Calculations on the 180-degree domain wall lying in (100) in ferroelectric Pca21 Hf<sub>0.75</sub>Zr<sub>0.25</sub>O<sub>2</sub> (with the tetragonal pattern kept and the polar layers shifted by half a cell, cations ordered with one Zr in each 12-atom cell) with HSE06 on r²SCAN+rVV10 geometries (remark: not checked against measurements; no true barrier, as the top lies below an end in this method) yield an energy barrier for collective wall migration by one step (O remains in its cation tetrahedron) of -4.2 mJ/m².
Calculations on the 180° domain wall on (110) in tetragonal PbTiO3 (at -2% biaxial strain across the polar axis) with LDA on r²SCAN+rVV10 geometries (remark: not checked against measurements; may not be converged with the cell's length) yield a domain-wall migration barrier per unit area of 356.0 mJ/m².